DFT results

Calculations on Ta at the Cu Σ11 (332) symmetric tilt GB with [11̄0] tilt axis (fcc) (1.20 nm² per solute atom) with RPBE (remark: the same calculation in r2SCAN missed its lab check) yield a segregation energy at the most stable site, relative to a substitutional site in bulk Cu (negative = favorable segregation) of -0.30 eV.